Calculations on MgCdZnO3 (P-3m1) (-1% uniaxial strain along [0001]) with HSE06 yield a calculated energy band gap of 2.73 eV.
Calculations on AgAuIn$_{4}$ (P4/mmm) with PET-OMat-S (machine-learned potential) yield a heat of formation of -0.15 eV atom⁻¹.
With r2SCAN+SOC, we obtain for K$_{2}$SnH$_{6}$ (P$\bar{3}$m1) a cell volume per atom of 14.3 A^3/atom.
With MS-PBEl, we obtain for MgFeNi₂C (P4/mmm) (-1.5% uniaxial strain parallel to [100]) a net magnetization of 0.36 μB/atom.
Calculations on CsRb$_{2}$Br$_{3}$ (P$\bar{3}$m1) with PBEsol yield a cell volume per atom of 42.2 A^3/atom.
With PBEsol+SOC, we obtain for Gd$_{2}$Si$_{2}$O$_{7}$ (C2/m) (pressure: 20 GPa) a maximum site-projected spin moment of 6.733 μB and a largest magnitude of the atomic orbital moment μ$_{L}$ of 0.016 μB.
With r2SCAN+rVV10, we obtain for Ti$_{2}$S$_{2}$SeTe (P3m1) a lowest Γ-point phonon frequency excluding acoustic modes (imaginary reported as negative) of 27.34 1/cm.
Calculations on SrPb$_{2}$O$_{2}$I$_{2}$ (C2/m) (biaxially strained by +3% in the (001) plane, cell otherwise fixed) with HSE06 yield a calculated minimum direct band gap of 3.479 eV.
With r2SCAN+D3(BJ), we obtain for α-P$_{4}$S$_{5}$ a calculated minimum direct band gap of 2.590 eV.
With HSE03, we obtain for Pb$_{3}$GeSn$_{2}$ (P3m1) a calculated energy band gap of 0.00 eV.
With r2SCAN, we obtain for K$_{2}$Li$_{4}$BiSb (Pmm2) (remark: without LO-TO splitting) a maximum zone-center phonon frequency (no LO-TO splitting) of 392 1/cm.
Calculations on CrFe$_{2}$Ir$_{9}$ (P$\bar{3}$m1) with PBEsol+SOC yield a net magnetization of 0.57 μB/atom.
With MACE-MPA-0 (machine-learned potential), we obtain for ordered Sr$_{0.5}$Ca$_{0.5}$O (I4$_{1}$/amd) a bulk modulus B$_{0}$ of 93 GPa.
With HSE06, we obtain for Ba2AuAs (Fm-3m) a calculated energy band gap of 0.92 eV.
With PBEsol, we obtain for Y$_{2}$ZnNi$_{3}$ (R$\bar{3}$m) a cell volume per atom of 15.6 A^3/atom.
Calculations on Zn3SbI3 (Pm) with r2SCAN yield a cell volume per atom of 34.3 A^3/atom.